Calculated properties

CaEu2SbO6 (P2_1/c) by r2SCAN -> states at Fermi level with spin-orbit coupling 1.04 per eV per atom
Cs4RbF6 (R-3c) by r2SCAN -> magnetisation 0.042 T
Sm2ThS5 (Pnma) by r2SCAN -> shear modulus 40.7 GPa, Young's modulus 104 GPa, Poisson ratio 0.28, density 6.23 g/cm³, hydrostatic bulk modulus 76.7 GPa, universal anisotropy index 0.11
PtZn2Ga8 (C2/m) by r2SCAN -> permittivity at 633 nm (ε1) -14, permittivity at 633 nm (ε2) 34
SrCaZnSi3 (Fmmm) by r2SCAN -> shear modulus 47.3 GPa, Young's modulus 114 GPa, Poisson ratio 0.21, density 3.50 g/cm³, hydrostatic bulk modulus 61.2 GPa, universal anisotropy index 0.31
Zr5AuZn4 (P4/mmm) by r2SCAN -> shear modulus 42.0 GPa, Young's modulus 113 GPa, Poisson ratio 0.34, density 8.14 g/cm³, hydrostatic bulk modulus 119 GPa, universal anisotropy index 1.7
Pd9Pt2Zn (P4/mmm) by r2SCAN -> magnetisation 0.19 T, spin polarisation at Fermi level -31 %
Na2Mg2(C2O4)3·2H2O (P2_1/c) by r²SCAN+rVV10 -> bulk modulus 34 GPa
KRuTeO6 (P312) by HSE06 -> calculated least direct gap 2.43 eV
MnFe2AlC (C2/m) by r2SCAN -> field gradient Vzz (Al) -0.93 ×10²¹ V/m², field gradient's asymmetry (Al) 0.55, quadrupole coupling size (Al) 3.29 MHz, highest NQR line (Al) 0.937 MHz, field gradient Vzz (C) 0.27 ×10²¹ V/m², field gradient's asymmetry (C) 0.76
PdAuZn (I4mm) by r2SCAN -> shear modulus 28.0 GPa, Young's modulus 79.1 GPa, Poisson ratio 0.41, density 13.4 g/cm³, hydrostatic bulk modulus 153 GPa, universal anisotropy index 8.8
FeV3O8 (P-1) by HSE06 -> calculated band gap 2.29 eV
Re3Te4Cl (P-1) by r²SCAN+rVV10 -> nearest neighbours (Re–Cl) 2.39 Å, nearest neighbours (Re–Re) 2.64 Å, nearest neighbours (Re–Te) 2.69 Å
Cd(NO3)2·4H2O (Fdd2) by r²SCAN+rVV10 -> mean Bader charge (N) 0.90 e, mean Bader charge (H) 0.64 e, mean Bader charge (Cd) 1.45 e, mean Bader charge (O) -0.83 e
B19 MoRh (Pmma) by r2SCAN -> plasma frequency 6.96 eV, rms Fermi velocity 6.06 ×10⁵ m/s, resistivity times mean free path 6.41 ×10⁻¹⁶ Ω m², lowest plasma frequency 6.55 eV, highest plasma frequency 7.68 eV, resistivity times mean free path along best axis 5.24 ×10⁻¹⁶ Ω m²
HfRhPdCu (F-43m) by r2SCAN -> energy of formation -0.61 eV per atom